First-principles data

With HSE06 + spin-orbit coupling, we obtain for the Ga<sub>0.9375</sub>Al<sub>0.0625</sub>Sb/InAs interface (substrate: InP<sub>0.5625</sub>Sb<sub>0.4375</sub>(001)) an electron barrier from Ga0.9375Al0.0625Sb into InAs of -0.854 eV, a hole barrier from Ga0.9375Al0.0625Sb into InAs of 0.502 eV, a computed band gap E<sub>g</sub> of Ga0.9375Al0.0625Sb of 0.526 eV and a computed band gap E<sub>g</sub> of InAs of 0.173 eV.
With a dielectric-dependent hybrid + spin-orbit coupling, we obtain for the β-AlGaO<sub>3</sub>/β-In<sub>0.25</sub>Al<sub>0.75</sub>GaO<sub>3</sub> interface (substrate: β-Ga<sub>2</sub>O<sub>3</sub>(−201)) an electron barrier from β-AlGaO3 into β-In0.25Al0.75GaO3 of -0.289 eV, a computed band gap E<sub>g</sub> of β-AlGaO<sub>3</sub> of 6.054 eV and a computed band gap E<sub>g</sub> of β-In0.25Al0.75GaO3 of 5.527 eV.
With a dielectric-dependent hybrid + spin-orbit coupling, we obtain for the KTaO3/CaHf0.75Zr0.25O3 interface (substrate: CaHf0.75Zr0.25O3(001)) (remark: this method failed a lab check: barrier for electrons) an electron barrier from KTaO3 into CaHf0.75Zr0.25O3 of 2.472 eV.
With HSE06 + spin-orbit coupling, we obtain for the Ga<sub>0.25</sub>Al<sub>0.75</sub>As/Ga<sub>0.5</sub>In<sub>0.5</sub>P interface (substrate: GaAs(001)) an electron barrier from Ga0.25Al0.75As into Ga0.5In0.5P of -0.080 eV, a hole barrier from Ga0.25Al0.75As into Ga0.5In0.5P of 0.060 eV, a computed band gap E<sub>g</sub> of Ga0.25Al0.75As of 1.961 eV and a computed band gap E<sub>g</sub> of Ga0.5In0.5P of 1.940 eV.
With HSE06 + spin-orbit coupling, we obtain for the ZnTe<sub>0.25</sub>S<sub>0.75</sub>/ZnSe<sub>0.875</sub>S<sub>0.125</sub> interface (substrate: Hg<sub>0.25</sub>Zn<sub>0.75</sub>S(001)) an electron barrier from ZnTe0.25S0.75 into ZnSe0.875S0.125 of -0.117 eV, a hole barrier from ZnTe0.25S0.75 into ZnSe0.875S0.125 of 0.217 eV, a computed band gap E<sub>g</sub> of ZnTe0.25S0.75 of 2.310 eV and a computed band gap E<sub>g</sub> of ZnSe0.875S0.125 of 2.410 eV.
Calculations on the Al<sub>0.1875</sub>In<sub>0.8125</sub>P/Ga<sub>0.25</sub>In<sub>0.75</sub>P interface (substrate: GaAs<sub>0.8125</sub>Sb<sub>0.1875</sub>(001)) with HSE06 + spin-orbit coupling yield an electron barrier from Al0.1875In0.8125P into Ga0.25In0.75P of -0.191 eV, a hole barrier from Al0.1875In0.8125P into Ga0.25In0.75P of -0.077 eV, a computed band gap E<sub>g</sub> of Al0.1875In0.8125P of 1.849 eV and a computed band gap E<sub>g</sub> of Ga0.25In0.75P of 1.582 eV.
Calculations on the Pb0.5Sr0.5SnO3/LaScO3 interface (substrate: Pb0.5Sr0.5SnO3(001)) with a dielectric-dependent hybrid + spin-orbit coupling (remark: this method failed a lab check: barrier for electrons) yield an electron barrier from Pb0.5Sr0.5SnO3 into LaScO3 of 2.440 eV.
Calculations on the MgSe/In<sub>0.9375</sub>Al<sub>0.0625</sub>As<sub>0.6875</sub>P<sub>0.3125</sub> interface (substrate: MgSe(110)) with HSE06 + spin-orbit coupling (remark: this method failed a lab check: barrier for electrons) yield an electron barrier from MgSe into In<sub>0.9375</sub>Al<sub>0.0625</sub>As<sub>0.6875</sub>P<sub>0.3125</sub> of -0.981 eV.
With HSE06 + spin-orbit coupling, we obtain for Al0.75Ga0.25P/GaAs on GaAs(001) an electron barrier from Al<sub>0.75</sub>Ga<sub>0.25</sub>P into GaAs of 0.202 eV, a hole barrier from Al<sub>0.75</sub>Ga<sub>0.25</sub>P into GaAs of -0.746 eV, a computed band gap E<sub>g</sub> of Al<sub>0.75</sub>Ga<sub>0.25</sub>P of 1.848 eV and a computed band gap E<sub>g</sub> of GaAs of 1.304 eV.
Calculations on SrTi0.25Ge0.75O3/La0.5Y0.5ScO3 on SrTiO3(001) with a dielectric-dependent hybrid + spin-orbit coupling (remark: this method failed a lab check: barrier for electrons) yield an electron barrier from SrTi<sub>0.25</sub>Ge<sub>0.75</sub>O<sub>3</sub> into La<sub>0.5</sub>Y<sub>0.5</sub>ScO<sub>3</sub> of 2.231 eV.
Calculations on the KSb<sub>0.75</sub>Nb<sub>0.25</sub>O<sub>3</sub>/YLu<sub>0.75</sub>Ga<sub>0.25</sub>O<sub>3</sub> interface (substrate: LaScO<sub>3</sub>(001)) with a dielectric-dependent hybrid + spin-orbit coupling (remark: this method failed a lab check: barrier for electrons) yield an electron barrier from KSb0.75Nb0.25O3 into YLu0.75Ga0.25O3 of 3.943 eV.
With HSE06 + spin-orbit coupling, we obtain for In0.5Al0.5As/Al0.6875Ga0.3125As0.5625Sb0.4375 on InP(110) an electron barrier from In<sub>0.5</sub>Al<sub>0.5</sub>As into Al<sub>0.6875</sub>Ga<sub>0.3125</sub>As<sub>0.5625</sub>Sb<sub>0.4375</sub> of 0.468 eV, a hole barrier from In<sub>0.5</sub>Al<sub>0.5</sub>As into Al<sub>0.6875</sub>Ga<sub>0.3125</sub>As<sub>0.5625</sub>Sb<sub>0.4375</sub> of -0.337 eV, a computed band gap E<sub>g</sub> of In<sub>0.5</sub>Al<sub>0.5</sub>As of 1.420 eV and a computed band gap E<sub>g</sub> of Al<sub>0.6875</sub>Ga<sub>0.3125</sub>As<sub>0.5625</sub>Sb<sub>0.4375</sub> of 1.550 eV.
With HSE06 + spin-orbit coupling, we obtain for the Ga<sub>0.75</sub>In<sub>0.25</sub>As/In<sub>0.5</sub>Al<sub>0.1875</sub>Ga<sub>0.3125</sub>P interface (substrate: GaAs(001)) an electron barrier from Ga0.75In0.25As into In0.5Al0.1875Ga0.3125P of 0.534 eV, a hole barrier from Ga0.75In0.25As into In0.5Al0.1875Ga0.3125P of 0.676 eV, a computed band gap E<sub>g</sub> of Ga0.75In0.25As of 0.950 eV and a computed band gap E<sub>g</sub> of In<sub>0.5</sub>Al<sub>0.1875</sub>Ga<sub>0.3125</sub>P of 2.160 eV.
Calculations on InAs0.5P0.5/In0.5Al0.5As on InP(001) with HSE06 + spin-orbit coupling yield an electron barrier from InAs<sub>0.5</sub>P<sub>0.5</sub> into In<sub>0.5</sub>Al<sub>0.5</sub>As of 0.457 eV, a hole barrier from InAs<sub>0.5</sub>P<sub>0.5</sub> into In<sub>0.5</sub>Al<sub>0.5</sub>As of 0.138 eV, a computed band gap E<sub>g</sub> of InAs<sub>0.5</sub>P<sub>0.5</sub> of 0.834 eV and a computed band gap E<sub>g</sub> of In<sub>0.5</sub>Al<sub>0.5</sub>As of 1.429 eV.
Calculations on the GaAs/In<sub>0.0625</sub>Al<sub>0.9375</sub>P<sub>0.625</sub>Sb<sub>0.375</sub> interface (substrate: GaAs(001)) with HSE06 + spin-orbit coupling yield an electron barrier from GaAs into In<sub>0.0625</sub>Al<sub>0.9375</sub>P<sub>0.625</sub>Sb<sub>0.375</sub> of -0.011 eV, a hole barrier from GaAs into In<sub>0.0625</sub>Al<sub>0.9375</sub>P<sub>0.625</sub>Sb<sub>0.375</sub> of -0.014 eV, a computed band gap E<sub>g</sub> of GaAs of 1.304 eV and a computed band gap E<sub>g</sub> of In<sub>0.0625</sub>Al<sub>0.9375</sub>P<sub>0.625</sub>Sb<sub>0.375</sub> of 1.280 eV.
Calculations on the KTaO<sub>3</sub>/KSb<sub>0.25</sub>Ta<sub>0.75</sub>O<sub>3</sub> interface (substrate: KTaO<sub>3</sub>(001)) with a dielectric-dependent hybrid + spin-orbit coupling (remark: this method failed a lab check: barrier for electrons) yield an electron barrier from KTaO3 into KSb0.25Ta0.75O3 of 0.199 eV.
With HSE06 + spin-orbit coupling, we obtain for InP/In0.75Al0.25As0.6875P0.3125 on InP(001) an electron barrier from InP into In<sub>0.75</sub>Al<sub>0.25</sub>As<sub>0.6875</sub>P<sub>0.3125</sub> of 0.016 eV, a hole barrier from InP into In<sub>0.75</sub>Al<sub>0.25</sub>As<sub>0.6875</sub>P<sub>0.3125</sub> of -0.230 eV, a computed band gap E<sub>g</sub> of InP of 1.384 eV and a computed band gap E<sub>g</sub> of In<sub>0.75</sub>Al<sub>0.25</sub>As<sub>0.6875</sub>P<sub>0.3125</sub> of 1.170 eV.
Calculations on the Ge<sub>0.71875</sub>Si<sub>0.28125</sub>/Ge<sub>0.03125</sub>Si<sub>0.96875</sub> interface (substrate: Si(001)) with HSE06 + spin-orbit coupling yield an electron barrier from Ge0.71875Si0.28125 into Ge0.03125Si0.96875 of -0.253 eV, a hole barrier from Ge0.71875Si0.28125 into Ge0.03125Si0.96875 of 0.720 eV, a computed band gap E<sub>g</sub> of Ge0.71875Si0.28125 of 0.630 eV and a computed band gap E<sub>g</sub> of Ge0.03125Si0.96875 of 1.097 eV.
Calculations on the InP<sub>0.5625</sub>As<sub>0.4375</sub>/InP<sub>0.9375</sub>As<sub>0.0625</sub> interface (substrate: InP(001)) with HSE06 + spin-orbit coupling yield an electron barrier from InP0.5625As0.4375 into InP0.9375As0.0625 of 0.175 eV, a hole barrier from InP0.5625As0.4375 into InP0.9375As0.0625 of 0.238 eV, a computed band gap E<sub>g</sub> of InP0.5625As0.4375 of 0.896 eV and a computed band gap E<sub>g</sub> of InP0.9375As0.0625 of 1.309 eV.
Calculations on the CdS<sub>0.3125</sub>Se<sub>0.4375</sub>Te<sub>0.25</sub>/Zn<sub>0.3125</sub>Mg<sub>0.6875</sub>Se<sub>0.4375</sub>Te<sub>0.5625</sub> interface (substrate: GaSb(001)) with HSE06 + spin-orbit coupling yield an electron barrier from CdS<sub>0.3125</sub>Se<sub>0.4375</sub>Te<sub>0.25</sub> into Zn<sub>0.3125</sub>Mg<sub>0.6875</sub>Se<sub>0.4375</sub>Te<sub>0.5625</sub> of 1.075 eV, a hole barrier from CdS<sub>0.3125</sub>Se<sub>0.4375</sub>Te<sub>0.25</sub> into Zn<sub>0.3125</sub>Mg<sub>0.6875</sub>Se<sub>0.4375</sub>Te<sub>0.5625</sub> of 0.169 eV, a computed band gap E<sub>g</sub> of CdS<sub>0.3125</sub>Se<sub>0.4375</sub>Te<sub>0.25</sub> of 1.248 eV and a computed band gap E<sub>g</sub> of Zn<sub>0.3125</sub>Mg<sub>0.6875</sub>Se<sub>0.4375</sub>Te<sub>0.5625</sub> of 2.491 eV.
With a dielectric-dependent hybrid + spin-orbit coupling, we obtain for the SrZrO3/PbTi0.25Zr0.75O3 interface (substrate: PbTi0.25Zr0.75O3(001)) (remark: this method failed a lab check: barrier for electrons) an electron barrier from SrZrO3 into PbTi0.25Zr0.75O3 of -1.393 eV.
Calculations on the Al<sub>0.1875</sub>In<sub>0.8125</sub>P/InP interface (substrate: InP(110)) with HSE06 + spin-orbit coupling yield an electron barrier from Al0.1875In0.8125P into InP of -0.179 eV, a hole barrier from Al0.1875In0.8125P into InP of -0.051 eV, a computed band gap E<sub>g</sub> of Al0.1875In0.8125P of 1.614 eV and a computed band gap E<sub>g</sub> of InP of 1.384 eV.
With HSE06 + spin-orbit coupling, we obtain for the Al<sub>0.0625</sub>Ga<sub>0.9375</sub>As<sub>0.9375</sub>Sb<sub>0.0625</sub>/Ga<sub>0.875</sub>In<sub>0.125</sub>As interface (substrate: In<sub>0.25</sub>Ga<sub>0.75</sub>As(001)) an electron barrier from Al0.0625Ga0.9375As0.9375Sb0.0625 into Ga0.875In0.125As of -0.140 eV, a hole barrier from Al0.0625Ga0.9375As0.9375Sb0.0625 into Ga0.875In0.125As of 0.052 eV, a computed band gap E<sub>g</sub> of Al<sub>0.0625</sub>Ga<sub>0.9375</sub>As<sub>0.9375</sub>Sb<sub>0.0625</sub> of 1.018 eV and a computed band gap E<sub>g</sub> of Ga0.875In0.125As of 0.929 eV.
With HSE06 + spin-orbit coupling, we obtain for the Ga<sub>0.25</sub>Al<sub>0.75</sub>N/Ga<sub>0.0625</sub>Al<sub>0.9375</sub>N interface (substrate: AlN(0001)) an electron barrier from Ga0.25Al0.75N into Ga0.0625Al0.9375N of 0.329 eV, a computed band gap E<sub>g</sub> of Ga0.25Al0.75N of 5.042 eV and a computed band gap E<sub>g</sub> of Ga0.0625Al0.9375N of 5.474 eV.
With HSE06 + spin-orbit coupling, we obtain for the Mg<sub>0.125</sub>Cd<sub>0.875</sub>S/MgSe interface (substrate: InP(001)) an electron barrier from Mg0.125Cd0.875S into MgSe of 1.089 eV, a hole barrier from Mg0.125Cd0.875S into MgSe of 0.125 eV, a computed band gap E<sub>g</sub> of Mg0.125Cd0.875S of 2.309 eV and a computed band gap E<sub>g</sub> of MgSe of 3.524 eV.
Calculations on the Hg<sub>0.375</sub>Mg<sub>0.625</sub>S<sub>0.8125</sub>Te<sub>0.1875</sub>/Cd<sub>0.875</sub>Hg<sub>0.125</sub>S interface (substrate: InP(001)) with HSE06 + spin-orbit coupling yield an electron barrier from Hg0.375Mg0.625S0.8125Te0.1875 into Cd0.875Hg0.125S of -0.300 eV, a hole barrier from Hg0.375Mg0.625S0.8125Te0.1875 into Cd0.875Hg0.125S of 0.306 eV, a computed band gap E<sub>g</sub> of Hg<sub>0.375</sub>Mg<sub>0.625</sub>S<sub>0.8125</sub>Te<sub>0.1875</sub> of 1.829 eV and a computed band gap E<sub>g</sub> of Cd0.875Hg0.125S of 1.835 eV.
Calculations on the AlP/Ga<sub>0.6875</sub>In<sub>0.3125</sub>As interface (substrate: GaAs(001)) with HSE06 + spin-orbit coupling yield an electron barrier from AlP into Ga0.6875In0.3125As of 0.017 eV, a hole barrier from AlP into Ga0.6875In0.3125As of -1.024 eV, a computed band gap E<sub>g</sub> of AlP of 1.886 eV and a computed band gap E<sub>g</sub> of Ga0.6875In0.3125As of 0.878 eV.
With a dielectric-dependent hybrid + spin-orbit coupling, we obtain for Sr0.5Ca0.5TiO3/LaAlO3 on BiAlO3(001) (remark: this method failed a lab check: barrier for electrons) an electron barrier from Sr<sub>0.5</sub>Ca<sub>0.5</sub>TiO<sub>3</sub> into LaAlO<sub>3</sub> of 1.743 eV.
Calculations on the Ga<sub>0.125</sub>Al<sub>0.875</sub>Sb/AlSb interface (substrate: GaSb(001)) with HSE06 + spin-orbit coupling yield an electron barrier from Ga0.125Al0.875Sb into AlSb of 0.003 eV, a hole barrier from Ga0.125Al0.875Sb into AlSb of 0.059 eV, a computed band gap E<sub>g</sub> of Ga0.125Al0.875Sb of 1.394 eV and a computed band gap E<sub>g</sub> of AlSb of 1.456 eV.
Calculations on the In<sub>0.375</sub>Al<sub>0.625</sub>As<sub>0.4375</sub>Sb<sub>0.5625</sub>/GaSb<sub>0.625</sub>As<sub>0.375</sub> interface (substrate: GaP<sub>0.25</sub>Sb<sub>0.75</sub>(001)) with HSE06 + spin-orbit coupling yield an electron barrier from In0.375Al0.625As0.4375Sb0.5625 into GaSb0.625As0.375 of -0.436 eV, a hole barrier from In0.375Al0.625As0.4375Sb0.5625 into GaSb0.625As0.375 of -0.224 eV, a computed band gap E<sub>g</sub> of In<sub>0.375</sub>Al<sub>0.625</sub>As<sub>0.4375</sub>Sb<sub>0.5625</sub> of 1.269 eV and a computed band gap E<sub>g</sub> of GaSb0.625As0.375 of 0.609 eV.
Calculations on the PbSnO<sub>3</sub>/BiLuO<sub>3</sub> interface (substrate: BiLuO<sub>3</sub>(001)) with a dielectric-dependent hybrid + spin-orbit coupling (remark: this method failed a lab check: barrier for electrons) yield an electron barrier from PbSnO<sub>3</sub> into BiLuO<sub>3</sub> of 0.986 eV.
Calculations on the GaN/Al<sub>0.9375</sub>In<sub>0.0625</sub>N interface (substrate: GaN(0001)) with HSE06 + spin-orbit coupling yield an electron barrier from GaN into Al0.9375In0.0625N of 0.978 eV, a computed band gap E<sub>g</sub> of GaN of 3.223 eV and a computed band gap E<sub>g</sub> of Al0.9375In0.0625N of 4.718 eV.